Simulation summary

crystal	case	theory	remark	C_Q (e²qQ/h) of ⁶⁷Zn [MHz]
InGaZnO4 in the amorphous phase	Zn atom (bonded to 4 O at 1.95 to 2.02 Å), defect-free, quenched sample 3	HSE06 on r2SCAN geometries	such values missed their lab check; a learned potential made the glass	-15.6